Within HSE06, As on N's site in beta-Si3N4 (P63/m) (charge +1, spin 1/2, on the N site with 3 Si at a mean 1.73 Å, about C3h symmetry, nucleus: N with 3 Si at 1.77 Å, 2.79 Å from the atom with the most spin, mean of 2 alike) (remark: this charge is never the stable one) is found to have a ¹⁴N A-tensor eigenvalue of smallest magnitude of 13.3 MHz, a ¹⁴N principal hyperfine coupling constant (middle by magnitude) of 13.3 MHz, a ¹⁴N hyperfine A-tensor eigenvalue with the largest absolute value of 31.5 MHz and a core-polarization contribution to the ¹⁴N isotropic hyperfine coupling constant of -5.85 MHz. A H interstitial defect paired with a N monovacancy in wurtzite gallium mononitride (charge +1, spin 1/2, about Cs symmetry, nucleus: N with 4 Ga at 1.90 to 1.95 Å, 4.76 Å from the atom with the most spin) was studied in HSE06 (remark: this charge is never the stable one), where its ¹⁴N A-tensor eigenvalue of smallest magnitude equals 7.48 MHz, its ¹⁴N principal hyperfine coupling constant (middle by magnitude) equals 7.48 MHz, its ¹⁴N hyperfine A-tensor eigenvalue with the largest absolute value equals 11.4 MHz and its core-polarization contribution to the ¹⁴N isotropic hyperfine coupling constant equals -1.18 MHz. Interstitial H next to interstitial N in wurtzite AlN (P63mc) (charge -1, spin 1/2, about Cs symmetry, nucleus: N with 4 Al at 1.82 to 2.00 Å, 2.34 Å from the atom with the most spin) was studied in HSE06 (remark: this charge is never the stable one), where its ¹⁴N A-tensor eigenvalue of smallest magnitude equals 22.0 MHz, its ¹⁴N principal hyperfine coupling constant (middle by magnitude) equals 22.2 MHz, its ¹⁴N hyperfine A-tensor eigenvalue with the largest absolute value equals 39.9 MHz and its core-polarization contribution to the ¹⁴N isotropic hyperfine coupling constant equals -5.53 MHz. Within HSE06, Cu on Si's site in Si2N2O (Cmc21) (charge +1, spin 2, about C1 symmetry, nucleus: N with 2 Si at 1.74 to 1.75 Å and 1 Cu at 1.97 Å, 1.97 Å from the atom with the most spin) is found to have a ¹⁴N A-tensor eigenvalue of smallest magnitude of 1.34 MHz, a ¹⁴N principal hyperfine coupling constant (middle by magnitude) of 5.06 MHz, a ¹⁴N hyperfine A-tensor eigenvalue with the largest absolute value of 29.5 MHz and a core-polarization contribution to the ¹⁴N isotropic hyperfine coupling constant of -10.2 MHz. Within HSE06, N on C's site next to interstitial F in 4H-SiC (P63mc) (4H polytype, charge +1, spin 1/2, on the quasi-cubic site of C, about Cs symmetry, nucleus: N with 3 Si at 1.79 to 1.91 Å and 1 F at 1.95 Å, part of the defect and with the most spin) (remark: this charge is never the stable one) is found to have a ¹⁴N A-tensor eigenvalue of smallest magnitude of -1.09 MHz, a ¹⁴N principal hyperfine coupling constant (middle by magnitude) of -1.56 MHz, a ¹⁴N hyperfine A-tensor eigenvalue with the largest absolute value of 105 MHz and a core-polarization contribution to the ¹⁴N isotropic hyperfine coupling constant of -36.1 MHz.